compound; space group; case; functional; remark; isotropic hyperfine parameter a for ²⁷Al [MHz]; axial part b of the aluminum-27 hyperfine interaction (A∥ = A_iso + 2b) [MHz]
corundum (Al2O3); -; Mg incorporated on the Al sublattice (MgAl), charge 0, spin 1/2, about C1 symmetry, nucleus: Al with 6 O at 1.83 to 2.05 Å, 2.05 Å from the atom with the most spin; PBEsol on HSE06 geometries; the isotropic part lacks core polarization; -7.41; 0.38
wurtzite AlN; P63mc; As on N's site, charge +1, spin 1/2, about C3v symmetry, nucleus: Al with 4 N at 1.88 to 1.90 Å, 3.61 Å from the atom with the most spin, mean of 6 alike; DFT-HSE06; the isotropic part lacks core polarization; -1.94; 0.29